Simulation summary

Formula, Symmetry, Theory, Atomic volume [Å³/atom]
TaIrSi2, Pmc21, PET-OMat-S (machine-learned potential), 14.8